Calculated properties

- Mg2CdZnO4 (I4/mmm): PBE+D3 (remark: doubtful: it includes the strain energy of another functional's geometry) ΔE relative to the P4mm ordered structure (29% unlike pairs) 14.28 meV/atom